Within MACE-MPA-0+D3(BJ) (machine-learned potential), trigonal Sr₃SSe₂ (P3̄m1) is found to have a VRH shear modulus G of 31.60 GPa, an E_Hill of 77.78 GPa, a second-order elastic constant C11 of 87.99 GPa, a second-order elastic constant C12 of 24.58 GPa, a second-order elastic constant C13 of 32.36 GPa and a second-order elastic constant C33 of 78.95 GPa.